DFT results

orthorhombic Pt2CuZn intermetallic (space group Pmm2)
functional: GGA-PBEsol
room-temperature resistivity: 5.6 μΩ·cm

YScZn2 (space group Fm-3m)
functional: GGA-PBEsol
room-temperature resistivity: 47.2 μΩ·cm

trigonal tantalum zirconium vanadium nitride TaZrVN3 (space group P3)
functional: GGA-PBEsol
room-temperature resistivity: 44.5 μΩ·cm

tetragonal Ti2PtIrCu2Al2 (space group P-4m2)
functional: r²SCAN
room-temperature resistivity: 75.8 μΩ·cm